AM05 gives MoWCo₈Pt₂ [#115] (1:1 superlattice) (remark: doubtful) a N(E) within ~0.4 eV of EF of 1.508 states/eV per atom, a spin polarization around the Fermi energy of -47.61 % and a highest spin moment of any atom of 1.104 μB.
LDA gives ordered Pd₃Se₀.₅S₀.₅ [#38] (1:1 superlattice) a N(E) within ~0.4 eV of EF of 0.578 states/eV per atom.
HSE predicts that Y2ZnAl [P4/mmm] has a N(E) within ~0.4 eV of EF of 0.430 states/eV per atom.
LDA gives rutile-type RuO₂ a N(E) within ~0.4 eV of EF of 0.656 states/eV per atom.
GGA-PBEsol gives PrFeGe₂ [#63] a N(E) within ~0.4 eV of EF of 1.894 states/eV per atom, a spin polarization around the Fermi energy of 70.20 % and a highest spin moment of any atom of 1.908 μB.
r²SCAN predicts that Ti2Cu3Ag3 [Pmm2] (1 + 1 superlattice) has a N(E) within ~0.4 eV of EF of 0.626 states/eV per atom.
LDA predicts that CrIrNi [#11] has a N(E) within ~0.4 eV of EF of 0.884 states/eV per atom.
optB88-vdW gives HfCr₂ [#227] a N(E) within ~0.4 eV of EF of 0.772 states/eV per atom.